Calculated properties

- β-Si3N4 (P63/m), interstitial C, net spin 1 μB at charge +1 and 2 μB at charge 0, in a metastable form at charge 0: HISS (remark: one vibration describes it poorly; such values missed their lab check) Huang Rhys factor (charge +1, from the geometry of charge 0) 17, effective phonon energy (charge +1, along the +1/0 configuration coordinate) 86 meV, effective phonon energy (charge 0, along the +1/0 configuration coordinate) 47 meV